Task: estimate the r²SCAN+D3(BJ) result for Ti2InGa in P4/mmm.
Answer: DOS within ~0.2 eV of E_F 0.662 states/eV per atom and average v_F 3.614 10⁵ m/s

Task: estimate the r²SCAN+rVV10 result for CrNi5 in P4/mmm, tetragonal.
Answer: DOS within ~0.2 eV of E_F 1.135 states/eV per atom, spin polarisation of the electronic states near the Fermi level -38.58 % and maximum spin magnetic moment on a single atom 0.811 μ_B

Q: What does r²SCAN give for a (101)-oriented HfVAu4 surface in P4/mmm, tetragonal (9.6 Å thick)?
A: The DOS within ~0.2 eV of E_F is 0.592 states/eV per atom, the spin polarisation of the electronic states near the Fermi level is 18.36 % and the maximum spin magnetic moment on a single atom is 2.474 μ_B.

Q: What does GGA-PBEsol give for the (010) surface of Sr3InAlSi2 in Imm2 (7.2 Å film) (remark: doubtful)?
A: The DOS within ~0.2 eV of E_F is 0.593 states/eV per atom.